Computed values

We ran DFT-r2SCAN on Y5Bi4S in I4/m and found that its near-Fermi-level density of states (DOS, window half-width ≈ 0.4 eV) is 0.256 states/eV per atom.
We ran r2SCAN+D3(BJ) on the point defect Br_C in MAX-phase V2GaC (1 out of 8) and found that its near-Fermi-level density of states (DOS, window half-width ≈ 0.4 eV) is 0.622 states/eV per atom.
We ran DFT-PBEsol on the point defect Mn_Sc in ScCuZnAl in F-43m (1 out of 8) and found that its near-Fermi-level density of states (DOS, window half-width ≈ 0.4 eV) is 0.318 states/eV per atom, its spin polarization ratio near the Fermi energy is 3.91 %, its net magnetic moment of the simulation cell (spin only) is 4.301 μ_B and its largest local magnetic moment (spin contribution) is 3.549 μ_B.
When Sc2RuCo in P4/mmm is calculated with DFT-HSE06, the near-Fermi-level density of states (DOS, window half-width ≈ 0.4 eV) is 0.358 states/eV per atom.
We ran WC on Zr3In4 in P4/mbm and found that its near-Fermi-level density of states (DOS, window half-width ≈ 0.4 eV) is 0.723 states/eV per atom.
We ran DFT-HSE06 on NpOs2Si2 in I4/mmm and found that its near-Fermi-level density of states (DOS, window half-width ≈ 0.4 eV) is 0.415 states/eV per atom, its spin polarization ratio near the Fermi energy is 3.70 % and its largest local magnetic moment (spin contribution) is 3.610 μ_B.
We ran rev-vdW-DF2 on the point defect Cu_Ti^{0} in Ti2CoCuAl4 in R-3m (32-atom simulation cell) and found that its near-Fermi-level density of states (DOS, window half-width ≈ 0.4 eV) is 0.700 states/eV per atom.
We ran DFT-HSE06 on the point defect P_As in LaPtAs in P6_3/mmc (1 out of 12) and found that its near-Fermi-level density of states (DOS, window half-width ≈ 0.4 eV) is 0.234 states/eV per atom.
We ran DFT-r2SCAN on a neutral Ba interstitial in Ba2Ga3Si in P-6m2 (24-atom cell) and found that its near-Fermi-level density of states (DOS, window half-width ≈ 0.4 eV) is 0.427 states/eV per atom.
When the point defect Pd_i^{0} in Pd2Te3 in R-3m (35-atom simulation cell) is calculated with DFT-PBEsol, the near-Fermi-level density of states (DOS, window half-width ≈ 0.4 eV) is 0.523 states/eV per atom.
When Pd substituting for Au (site 3 of 3) in NiAu3 in I4/mmm (8.33% Pd) is calculated with DFT (LDA) (remark: doubtful), the near-Fermi-level density of states (DOS, window half-width ≈ 0.4 eV) is 1.070 states/eV per atom and the net magnetic moment of the simulation cell (spin only) is 0.059 μ_B.
We ran DFT-HSE06 on TiNbGa6 in P4/mmm and found that its near-Fermi-level density of states (DOS, window half-width ≈ 0.4 eV) is 0.195 states/eV per atom.
We ran DFT-PBEsol on the point defect H_i^{0} in Ir2Rh9Pt in P4/mmm (48-atom simulation cell) (remark: doubtful: the result may have an error that comes from the set-up or the analysis) and found that its near-Fermi-level density of states (DOS, window half-width ≈ 0.4 eV) is 1.269 states/eV per atom.
We ran optB88-vdW on WRuNi2 in P4/mmm and found that its near-Fermi-level density of states (DOS, window half-width ≈ 0.4 eV) is 0.762 states/eV per atom.
We ran HSEsol on VNi in Pnma and found that its near-Fermi-level density of states (DOS, window half-width ≈ 0.4 eV) is 0.558 states/eV per atom.
When the point defect Hf_Al in β1-Cu3Al (1 out of 8) is calculated with PBEsol+SOC, the near-Fermi-level density of states (DOS, window half-width ≈ 0.4 eV) is 0.326 states/eV per atom.